DFT results

Task: estimate the harmonic transition-state theory on optB88-vdW//rev-vdW-DF2 result for the elementary step SiH4* + Br* ⟶ SiH3* + HBr* on Br-precovered Mo(110) at 6.2 Br per nm² (surface cell area 1.12 nm²) (remark: the same calculation in rev-vdW-DF2 missed its lab check on clean surfaces' barriers; an adsorbed state may be short-lived; the barrier may be too high, as the path starts above the reactants' lowest state; only an estimate, as no saddle converged; further bonds break past the saddle).
Answer: log10 of the backward rate constant in s⁻¹ (300 °C, per site at unit coverages) 6.3